DFT results

- GeP₂Yb (space group No. 156), at 2 GPa: r²SCAN mean Fermi velocity 3.032 10⁵ m/s
- AuCu3-type YSn3 (space group Pm-3m), -1.2% uniaxial strain along [111]: optB88-vdW mean Fermi velocity 6.654 10⁵ m/s, energy relative to the unstrained cell 0.567 meV/atom, uniaxial stress, positive in tension -0.629 GPa
- AgCoZn₂ (space group No. 123), -1% biaxial strain in the (001) plane: PW91 mean Fermi velocity 4.432 10⁵ m/s
- D022 vanadium trialuminide (space group No. 139): PBE mean Fermi velocity 2.247 10⁵ m/s
- L10 NiCu (space group P4/mmm): WC mean Fermi velocity 2.554 10⁵ m/s
- MoAs₂ (molybdenum diarsenide) (space group No. 139): vdW-DF-C09 (remark: doubtful) mean Fermi velocity 5.517 10⁵ m/s
- CsCl-type AuZn: PBEsol (remark: doubtful) mean Fermi velocity 14.83 10⁵ m/s
- BiNaTe₂ (space group No. 123): r²SCAN (remark: doubtful) mean Fermi velocity 3.329 10⁵ m/s